## ZnCd<sub>2</sub>MgO<sub>4</sub> (space group No. 156)
SevenNet-l3i5 (machine-learned potential) results
second-order elastic constant C<sub>44</sub>: 21.31 GPa

## ordered Sn<sub>0.1</sub>Si<sub>0.4</sub>Ge<sub>0.5</sub> (space group No. 160)
PET-OMat-S (machine-learned potential) results
second-order elastic constant C<sub>44</sub>: 38.78 GPa
Poisson's ratio ν<sub>H</sub> in the Hill approximation: 0.222
hardness (Vickers, empirical estimate): 6.594 GPa
polycrystalline P-wave velocity: 5.381 km/s
polycrystalline shear wave velocity: 3.218 km/s
θ<sub>D</sub>^el: 370.7 K

## AlN (aluminium nitride)
PET-MAD-S 1.6 (machine-learned potential) results
second-order elastic constant C<sub>44</sub>: 117.7 GPa
Poisson's ratio ν<sub>H</sub> in the Hill approximation: 0.231
hardness (Vickers, empirical estimate): 19.10 GPa
polycrystalline P-wave velocity: 10.51 km/s
polycrystalline shear wave velocity: 6.219 km/s
θ<sub>D</sub>^el: 939.5 K
lab value: C44 125 GPa, Poisson's ratio 0.24 (ceramic), microindentation hardness 12 GPa (hexagonal), longitudinal speed of sound 10500 m/s (ceramic), transverse speed of sound 6360 m/s, Debye temperature 1150 K (wurtzite)

## PbTlBr<sub>3</sub> (space group No. 221)
GGA-PBEsol results
second-order elastic constant C<sub>44</sub>: 1.55 GPa
Poisson's ratio ν<sub>H</sub> in the Hill approximation: 0.365